DFT results

Formula; Case; Method; Remark; Result
CH3* → CH2* + H* on CH3-precovered Ir(211) (8.2 CH3/nm²); cell cross-section 1.09 nm^2; r²SCAN+rVV10//rev-vdW-DF2; "the same calculation in rev-vdW-DF2 missed its lab check on clean surfaces' barriers; the barrier may be too high, as the path starts above the reactants' lowest state"; "transition-state energy relative to the adsorbed reactant 0.46 eV; E_TS(covered) − E_TS(clean), both relative to the gas phase 1.66 eV"
HN(CH3)2* dissociation to N(CH3)2* + H* on the CoSi2(110) surface exposing both Co and Si; -; optB88-vdW//rev-vdW-DF2; the same calculation in rev-vdW-DF2 missed its lab check; "transition-state energy relative to the adsorbed reactant 1.05 eV; transition-state energy relative to the gas-phase reactant -0.26 eV"
splitting of CH3OH* into CH3* and OH* on the (321) face of molybdenum with preadsorbed fluorine at 10.8 × 10¹⁴ cm⁻²; cell cross-section 1.11 nm^2; RPBE//rev-vdW-DF2; "a structure isn't fully relaxed; the reactant is unbound in this method, so this means little"; transition-state energy relative to the adsorbed reactant 1.12 eV
AlI3(ads) → AlI2(ads) + I(ads) over Cp-precovered (3.7 per nm²) Al/Ni-terminated NiAl(110); cell cross-section 1.64 nm^2; RPBE//rev-vdW-DF2; "an adsorbed state may be short-lived; it may split as it lands; the barrier may be too high, as the path starts above the reactants' lowest state; the saddle has no imaginary mode on a rigid slab"; transition-state energy relative to the adsorbed reactant 1.85 eV
the reaction H2O* → OH* + H* on Rh(111) precovered with 1.9 (Cp) per nm²; 1.57 nm² cell; rev-vdW-DF2; this method missed its lab check on clean surfaces' barriers; "transition-state energy relative to the adsorbed reactant 0.75 eV; reverse barrier referenced to the products adsorbed separately 0.85 eV; transition-state energy relative to the gas-phase reactant 0.34 eV"
reaction W((CH3)3CN)2(N(CH3)2)2* → W((CH3)3CN)(N(CH3)2)2* + (CH3)3CN* on W(110); -; r²SCAN+rVV10//rev-vdW-DF2; the same calculation in rev-vdW-DF2 missed its lab check; "transition-state energy relative to the adsorbed reactant 0.48 eV; transition-state energy relative to the gas-phase reactant -4.71 eV"
reaction Si2Cl6* → 2 SiCl3* on Ni-terminated δ-Ni2Si(100) (axes b < a < c) precovered with 3.8 Cl per nm²; cell cross-section 1.05 nm^2; RPBE//rev-vdW-DF2; "the layer rearranges into a higher form than its reference, and a lower one may exist; the barrier may be too high, as the path starts above the reactants' lowest state; the surface itself rearranges; only an estimate, as no saddle converged; the reactant is unbound in this method, so this means little"; transition-state energy relative to the adsorbed reactant 1.23 eV
CH2C(C)CH2* dissociating to CH2C(C)CH* + H* on Al/Cu-terminated η2-CuAl(001) (b < c < a); -; r²SCAN+rVV10//rev-vdW-DF2; the same calculation in rev-vdW-DF2 missed its lab check; transition-state energy relative to the adsorbed reactant 2.11 eV
elementary step CO2* → CO* + O* on the Al/Cu-terminated θ-CuAl2(101) surface; -; rev-vdW-DF2; "this method missed its lab check; the surface itself rearranges"; "transition-state energy relative to the adsorbed reactant 0.62 eV; transition-state energy relative to the gas-phase reactant -0.12 eV"
reaction Ru(C2H5)Cp(CO)2* → Ru(CH3CH)Cp(CO)2* + H* on Ru(10-15) precovered with 1.8 (Cp) per nm²; cell cross-section 1.69 nm^2; RPBE//rev-vdW-DF2; the barrier may be far too high, as the path may not begin at the reactant's lowest pose; "transition-state energy relative to the adsorbed reactant 0.39 eV; transition-state energy relative to the gas-phase reactant -0.15 eV"
the reaction SiCl4* → SiCl3* + Cl* on Si-terminated MnP-type RhSi(011) (axes b < a < c) precovered with 10.1 F per nm²; 1.58 nm² cell; RPBE//rev-vdW-DF2; "the surface itself rearranges; the layer rearranges into a lower form than its reference; the layer has a lower arrangement that the search missed; the saddle has no imaginary mode on a rigid slab; counts from the reactant's rearranged layer; the top may be too high, as its layer is in a higher form than the reactant's; may include a further rebuilding of the surface; the saddle is mainly another motion than the bond's breaking; the reactant is unbound in this method, so this means little"; transition-state energy relative to the adsorbed reactant 2.54 eV
CH2* dissociation to CH* + H* on the RuAl(110) surface exposing both Al and Ru; -; RPBE//rev-vdW-DF2; -; transition-state energy relative to the adsorbed reactant 0.24 eV
elementary step CH3C(CH)O* + * → CH3C(C)O* + H* on Pt(111); -; RPBE//rev-vdW-DF2; -; transition-state energy relative to the adsorbed reactant 0.66 eV
the reaction Si3H8* → SiH3SiHSiH3* + H* on Co/Si-terminated CoSi(100) precovered with 4.3 PF3 per nm²; 1.17 nm² cell; optB88-vdW//rev-vdW-DF2; "the same calculation in rev-vdW-DF2 missed its lab check on clean surfaces' barriers; further bonds break past the saddle"; "transition-state energy relative to the adsorbed reactant 1.43 eV; transition-state energy relative to the gas-phase reactant 0.18 eV"
NiI* + * → Ni* + I* on Al-terminated Ni2Al3(10-11), with * a surface site; -; RPBE//rev-vdW-DF2; -; transition-state energy relative to the adsorbed reactant 0.42 eV
reaction Si2Cl6* → 2 SiCl3* on Si-terminated IrSi(011) (axes b < a < c) precovered with 7.6 Cl per nm²; cell cross-section 1.57 nm^2; rev-vdW-DF2; "this method missed its lab check on clean surfaces' barriers; the layer rearranges into a higher form than its reference, and a lower one may exist; only an estimate, as no saddle converged"; "transition-state energy relative to the adsorbed reactant 3.32 eV; transition-state energy relative to the gas-phase reactant 2.90 eV"
Hf(NH2)I3* dissociation to Hf(NH2)I2* + I* on the HfN(100) surface exposing both Hf and N; -; optB88-vdW//rev-vdW-DF2; the same calculation in rev-vdW-DF2 missed its lab check; transition-state energy relative to the adsorbed reactant 0.62 eV
the reaction AlH2(N(CH3)2)* → AlH(N(CH3)2)* + H* on Al-terminated D023-ZrAl3(110); -; optB88-vdW//rev-vdW-DF2; the same calculation in rev-vdW-DF2 missed its lab check; "transition-state energy relative to the adsorbed reactant 0.28 eV; transition-state energy relative to the gas-phase reactant -2.19 eV"
Mo(NH3)P(PF3)2* → Mo(NH3)(PF3)2* + P* on the Mo/N-terminated β-Mo2N(001) surface; -; rev-vdW-DF2; "this method missed its lab check; only an estimate, as no saddle converged"; transition-state energy relative to the adsorbed reactant 0.23 eV